Computed values

β-ZnMoO4, +3% [001] uniaxial strain / MACE-MPA-0 (machine-learned potential) / strain energy Es: 4.611 meV per atom / uniaxial stress σ (positive in tension): 4.344 GPa